DFT results

- HfO₈Ti₂V (space group Pm): HSEsol (remark: doubtful: it includes the strain energy of another functional's geometry) formation energy referenced to the Pmn21 phases of TiVO₄ and TiHfO₄ 4.529 meV per atom